DFT results

- TiVCoRuAs2 [P21/m]: DFT-r2SCAN average volume per atom 13.9 Å^3/atom
- HfCuAg2 [P4/nmm]: DFT-r2SCAN average volume per atom 17.1 Å^3/atom
- CuFe3Pt4 [No. 123]: DFT-r2SCAN average volume per atom 13.8 Å^3/atom
- GaInLi2Se4 [No. 82]: r²SCAN+rVV10 average volume per atom 24.4 Å^3/atom
- AgBeLiS4Si [No. 7]: r²SCANh average volume per atom 18.6 Å^3/atom
- VWN3 [Pca21]: r²SCAN+rVV10 average volume per atom 9.6 Å^3/atom
- OSi2Ti5 [No. 63]: DFT-r2SCAN average volume per atom 14.0 Å^3/atom
- Li2SnV2O6 [Pnma]: r²SCAN+U average volume per atom 10.1 Å^3/atom
- CsI3Sr [No. 62]: DFT-r2SCAN average volume per atom 48.1 Å^3/atom
- ArSe2 [P21]: r²SCAN+rVV10 average volume per atom 30.8 Å^3/atom
- B5N3O3 [No. 59]: DFT-r2SCAN average volume per atom 9.6 Å^3/atom
- As2CaSe4 [No. 15]: DFT-r2SCAN average volume per atom 28.0 Å^3/atom
- Zn2WO4 [P4122]: r²SCAN+U average volume per atom 11.3 Å^3/atom
- AlHf3N5 [No. 63]: DFT-r2SCAN average volume per atom 11.1 Å^3/atom
- CuOSc [No. 146]: DFT-r2SCAN average volume per atom 13.2 Å^3/atom
- NdTiTe3 [Cmcm]: r²SCAN+rVV10 average volume per atom 28.7 Å^3/atom